DFT results

At the r2SCAN level, Mg3InAl [No. 62] shows a resistivity times mean free path along worst axis of 16.0 ×10⁻¹⁶ Ω m².
At the r2SCAN level, La2RhIrSn4 [No. 38] shows an interband ε2 (3 eV) of 11 and an interband ε2 (5 eV) of 9.6.
At the r2SCAN+U+rVV10 shifted to the HSE06 gap level, CsSrCrCl6 [P312] shows a refractive index at long wavelengths of 1.64, an electronic permittivity of 2.70, a refractive index at 589 nm of 1.67, a birefringence at long wavelengths of 0.009, a birefringence at 589 nm of 0.010 and a Abbe number of 31.
At the r2SCAN level, Y2Ni3PtIn2 [P3m1] shows an absorption of a small sphere in water (400 to 700 nm) of 24 μm²/μm³ and an absorption of a small sphere in water (700 to 1350 nm) of 5.8 μm²/μm³.